Computed values

r2SCAN-D4//ωB97X-D3(BJ) predicts that gaseous RhS2⁺ (triplet, rearranged, cation of: rhodium disulfide) (remark: the singlet is spin-contaminated, so the true gap is probably about twice this; a ground state's spin is unsure) has an electronic energy of the singlet relative to the triplet of 0.04 eV.
B2GP-PLYP-D3(BJ)//ωB97X-D3(BJ) gives gaseous TiH2 (name: titanium dihydride) (remark: the singlet is spin-contaminated, so the true gap is probably about twice this) an electronic energy of the singlet relative to the triplet of 0.42 eV.